First-principles data

compound; space group; system; functional; calculated band gap [eV]
Ba4SSe3 (11-20); R-3m; 9.2 Å slab; DFT-LDA; 2.2